Compound; System; Functional; Remark; Result
porous organosilicate glass (SiCOH) with a CH3:Si ratio of 2:3 (Si27C18O45H54 model); reaction Si-O + NH3 → Si-NH2 + H-O of one molecule with one Si-O bond, at one 1.63 Å bond picked as typical, with the attacked Si bonded to 4 O, and the leaving O to 2 Si at an angle of 137° to the bond; r2SCAN on r2SCAN+rVV10 geometries; "not checked against measurements; the glass is a bond-switching model"; pre-reactive complex energy relative to the separated reactants (free molecule and empty glass) 0.37 eV
aqueous cleavage of the Si-O bond of SiH3-OSiH3 (a cluster model of hydrogen silsesquioxane) by acid hydrolysis with H3O⁺; 3 further explicit waters, etchant at 1 mol/L, associative path; ωB97M-V/SMD//B3LYP-D4; "this method missed its lab check; probably too high, as the hydronium must stay beside the bond"; "activation free energy at 25 °C (largest rise from the reactants or any earlier minimum) 72.2 kJ mol⁻¹; log10(k_Eyring/s⁻¹) per bond at 25 °C with 1 mol/L etchant 0.1; common logarithm of the per-bond second-order rate constant k2 in L mol⁻¹ s⁻¹ (Eyring theory, 25 °C, infinite dilution) 0.1"